Calculated properties

monoclinic Ag2 Ba1 S1 Se1 Si1 Te2 in Cm, no. 8 / HSE06 (remark: doubtful: it includes the strain energy of another functional's geometry) / energy of mixing ΔE_mix (reference states: BaAg2SiS3Se and BaAg2SiTe3Se, both in space group Cm) 13.15 meV atom⁻¹